Simulation summary

When Sn₂ZnGeO₄ (Cm) (at 8 GPa) is calculated with SCAN, the electron effective mass is 0.59 m0.

We ran PBEsol on Sr₃BaF₈ (R-3m) and found that its electron effective mass is 0.50 m0.

We ran LDA on WMo3Te8 (Imm2) (+2.4% uniaxial strain along [010], other dimensions held) (remark: doubtful) and found that its electron effective mass is 0.51 m0.

When SnTiS₂Se₂ (P3m1) is calculated with r2SCAN, the electron effective mass is 0.69 m0.

We ran PW91 on MnNaO₂ (P-1) and found that its electron effective mass is 1.71 m0.

When ZnSiN₂ (P3m1) is calculated with LDA, the electron effective mass is 0.28 m0.

We ran mBJ on InGaBN₃ (P3m1) and found that its electron effective mass is 0.25 m0.

We ran r2SCAN+D3(BJ) on In₂SeS (P-6m2) (+2% biaxial strain in the (0001) plane) and found that its electron effective mass is 0.12 m0.

When Zn₃HgCdS₅ (R3m) (+1.6% biaxial strain in the (0001) plane) is calculated with r2SCAN, the electron effective mass is 0.15 m0.

When CdMg₃O₄ (Cm) (at 2 GPa) is calculated with PBEsol, the electron effective mass is 0.29 m0.

We ran LDA on AlB₃N₄ (P-6m2) (at 4 GPa) and found that its electron effective mass is 0.46 m0.

We ran PBE on TiZrMn₂O₆ (R3) and found that its electron effective mass is 2.21 m0.

When CdI2-type MgI₂ (P-3m1) (-1% biaxial strain in the (0001) plane) is calculated with PBE+D3(BJ), the electron effective mass is 0.46 m0.

When Al₂GaScN₄ (Cm) (at 5 GPa) is calculated with PBEsol, the electron effective mass is 0.29 m0.

We ran r2SCAN on MnSe₂O₆ (P2₁/c) (remark: doubtful) and found that its electron effective mass is 1.22 m0.

We ran PBE+D4 on a sheet of Bi2Te2S and found that its electron effective mass is 0.10 m0.

When SnHfSi₂O₈ (Pm) is calculated with PBEsol, the electron effective mass is 0.47 m0.

When diamond (C) (-1.5% biaxial strain in the (001) plane, other dimensions held) is calculated with PBEsol+D3, the electron effective mass is 0.39 m0. In the lab, unstrained C (diamond, Fd-3m) shows an electron mass of 0.386 m_e (single crystal, conductivity, time-resolved cyclotron resonance).

We ran vdW-DF-C09 on Ba2CaTi3O9 (P-3m1) and found that its electron effective mass is 0.55 m0.

We ran PBE on Zn₂STe (P-4m2) (-2.25% biaxial strain in the (110) plane) and found that its electron effective mass is 0.12 m0.

When Al₂GeO₅ (Pnma) is calculated with PBEsol, the electron effective mass is 0.40 m0.

We ran PBE on LiZnBiS4 (I-4) (at 0.5 GPa) (remark: doubtful) and found that its electron effective mass is 0.30 m0.

We ran PBEsol on MoVTaO₈ (P1) (P1 order with 100% unlike pairs) and found that its electron effective mass is 0.70 m0.

We ran LDA on ZnCdSe₂ (P-4m2) (+1% biaxial strain in the (001) plane) and found that its electron effective mass is 0.05 m0.

When TlAlF4 (I4/mcm) (+1.5% biaxial strain in the (110) plane) is calculated with PBEsol, the electron effective mass is 0.54 m0.

We ran PBEsol on Zr₃HfO₈ (Amm2) (+5.4% shear strain between [001] and [010]) and found that its electron effective mass is 0.80 m0.

We ran r2SCAN on Sn₂BiLiO₆ (P4/mmm) (remark: doubtful) and found that its electron effective mass is 0.53 m0.

We ran LDA on Zr₃N₄ (Fd-3m) and found that its electron effective mass is 0.24 m0.

When MgCdTe₂ (P3m1) (+1.6% biaxial strain in the (0001) plane, other dimensions held) is calculated with PBE+D3(BJ), the electron effective mass is 0.12 m0.

We ran PBEsol on AlIn₃Cu₄O₈ (P2/m) (+1% uniaxial strain along [001]) and found that its electron effective mass is 0.49 m0.

We ran optB88-vdW on PtRb₂C₂ (P-3m1) and found that its electron effective mass is 0.30 m0.

We ran PW91 on AlBN₂ (Cm) (+1% biaxial strain in the (001) plane) and found that its electron effective mass is 0.75 m0.